DFT results

compound  symmetry  case  functional  remark  result  measured
SrYZn2Ga2  No. 164  -  TM  -  D(E) averaged from about 0.2 eV below to about 0.2 eV above EF 0.412 states/eV per atom  -
B2PSb  No. 160  -1% [11-20] uniaxial strain  optB88-vdW  -  volume 15.0 A^3/atom  -
YK2BiSeS3  Pm  -  r2SCAN+rVV10  -  formation energy per atom -1.60 eV per atom  -
W8Al3C  P422  -  AM05  doubtful: it includes the strain energy of another functional's geometry  formation energy per atom 0.29 eV per atom  -
TaAu  Cmmm  -  vdW-DF-cx  -  D(E) averaged from about 0.4 eV below to about 0.4 eV above EF 0.759 states/eV per atom  -
Ruddlesden-Popper K3Zn2F7  -  -  r2SCAN+D3(BJ)-ATM  -  ε(0) 7.3  -
AlGa2PAs2  No. 119  -  r2SCAN  -  highest Gamma-point phonon wavenumber of the calculated cell 395.2 1/cm  -
TlTeS  No. 1  (001) biaxial strain, ε∥ = +2.25%, ε⊥ = 0  PBEsol  -  lowest zone-center optical phonon frequency (negative if imaginary) 32.58 1/cm  -
Sr6SSe3Te2  No. 12  -  PBE0+SOC  -  calculated bandgap energy 3.16 eV  -
NaGeO6I  P312  -  SevenNet-0 (machine-learned potential)  -  lowest zone-center optical phonon frequency (negative if imaginary) 121.0 1/cm  -
CuO (copper monoxide)  No. 131  -2.4% [100] uniaxial strain  r2SCAN  -  lowest zone-center optical phonon frequency (negative if imaginary) 173.2 1/cm  -
Tl2SbBi  No. 122  -  PET-MAD-S 1.6 (machine-learned potential)  -  G_VRH 12.96 GPa; modulus of elasticity (Hill average) 34.82 GPa; elastic stiffness c11 46.68 GPa; elastic stiffness c12 32.09 GPa; elastic stiffness c13 32.32 GPa; elastic stiffness c33 46.37 GPa  -
LiTiNO  No. 187  at the lattice parameters of LiZrNO  HSE06  -  calculated bandgap energy 1.47 eV  -
Si4CGe3  No. 156  -  r2SCAN  -  D(E) averaged from about 0.2 eV below to about 0.2 eV above EF 0.103 states/eV per atom  -
Pb4CGe3  No. 115  biaxial ε∥ = -3%, (001) plane  HSEsol  -  D(E) averaged from about 0.2 eV below to about 0.2 eV above EF 0.173 states/eV per atom; E(ε) − E(0) 13.50 meV per atom; mean in-plane stress (negative in compression) -2.676 GPa  -
ScZn3GaO6  No. 160  -  PBE0  -  calculated bandgap energy 4.10 eV  -
Cs2RbCl3  No. 164  -  PBEsol  -  formation energy per atom -2.00 eV per atom  -
ordered LiMg0.5Cd0.5P  No. 115  -  PBEsol on HSE06 bands + SOC  -  μh (300 K, directional average) 84.38 cm²/Vs; μh in the basal plane at 300 K 87.47 cm²/Vs; hole mobility along the c axis at 300 K 78.20 cm²/Vs  -
InGaBAs3  No. 44  -  r2SCAN  doubtful: the gap is so narrow that the bands may be inverted  reciprocal of the direction-averaged inverse hole effective mass 0.095 m_0  -
Sn7Se2Te5  No. 12  -  PBEsol  without LO-TO splitting  highest Γ-point phonon frequency 131 1/cm  -
ordered In0.5Ga0.25Al0.25P  No. 156  -  HSE06  -  calculated bandgap energy 1.55 eV  In0.5Ga0.25Al0.25P (alloy, F-43m): band gap = 2.25 eV (disordered alloy, at direct-indirect crossover composition)
SrAgI2Br  No. 5  -  PBEsol  -  incompressibility 23 GPa  -
CsCl-type RhHf  -  -  r2SCAN  without LO-TO splitting  highest Γ-point phonon frequency 143 1/cm  -
ordered CuAlSe0.5S0.5Te  No. 5  -  PBEsol  -  volume 23.1 A^3/atom  -